First-principles data

LDA predicts that a sheet of HfZrSn2Se8 (remark: doubtful: it includes the strain energy of another functional's geometry) has an E_mix (reference: ZrSnSe4 and HfSnSe4 sheets of the same type) of 0.066 meV/atom.